| Compound | Symmetry | Theory | Result |
|---|---|---|---|
| monoclinic Sc6Bi2Sb3Te | #12 | r2SCAN+rVV10 | real part of the dielectric function at 633 nm 9.7; imaginary part of the dielectric function at 633 nm 14 |
| monoclinic Cs2MoF7 | #15 | r2SCAN+U | V/N 18.6 Å^3/atom |